DFT results

Q: What does r2SCAN+rVV10 give for aluminum-doped ZrO₂ in the polar Pca2_1 phase, Al on 6.25% of cation sites with compensating V_O on 1.56% of O sites ((111) film at +2% biaxial strain, one quasi-random Zr30Al2O63 cell, lowest unconstrained path found for polarization reversal in 32 formula units) (remark: the polar phase is strongly distorted)?
A: The transition-state cell volume normalized per cation site is 34.10 Å3 and the calculated bandgap energy (at the transition state) is 3.92 eV.